PBEsol on HSE06 geometries run on HfO2 (space group Pca21), Al on Hf's site next to F on O's site, charge -1, spin 1/2, on the O site with 3 Hf at a mean 2.10 Å, about C1 symmetry, nucleus: Hf with 7 O at 2.06 to 2.27 Å, 3.46 Å from the atom with the most spin (remark: hardly checked against measurements for such a metal; this charge is never the stable one; the electron may be partly the host's own; the orbital term is left out, and may be large; the isotropic part lacks core polarization) finished: isotropic component of the ¹⁷⁷Hf hyperfine tensor = -6.79 MHz, ¹⁷⁷Hf dipolar HFC A_dip (A∥ = A_iso + 2A_dip) = 2.32 MHz